Computed values

formula & space group & case & theory & ¹³C hyperfine A-tensor eigenvalue closest to zero [MHz] & principal ¹³C hyperfine coupling constant of intermediate magnitude [MHz] & ¹³C hyperfine tensor eigenvalue with the largest absolute value [MHz] & core contribution to A_iso(¹³C) [MHz] \\
\hline
diamond (C) & - & substitutional Na (Na_C), charge -2, spin 1/2, about C3v symmetry, nucleus: C with 4 C at 1.52 to 1.55 Å, 2.23 Å from the atom with the most spin, mean of 3 alike & HSE06 & 40.0 & 40.5 & 54.0 & -3.59 \\
3C-SiC & F-43m & B on C's site next to a vacancy of C, 3C polytype, charge 0, spin 1/2, about Cs symmetry, nucleus: C with 4 Si at 1.87 to 1.88 Å, 1.87 Å from the atom with the most spin, mean of 2 alike & HSE06 & 15.2 & 15.4 & 25.7 & -3.17 \\